r2SCAN+rVV10 predicts that a bilayer of PtSSe (Se-Pt-S from the bottom) on H-MoTe2 with its upper layer shifted 5/12 of the cell's long diagonal from AbA AcB stacking (bottom-up stacking notation with anions in capitals, lattice-matched by strain, the AbA BaC registry lies at 1/3) (remark: not checked against measurements) has an energy relative to AbA BaC stacking of 11.85 meV per unit cell, an interlayer spacing between the facing atomic planes of 3.425 Å and an electrostatic potential step (vacuum above minus below) of -834.7 mV.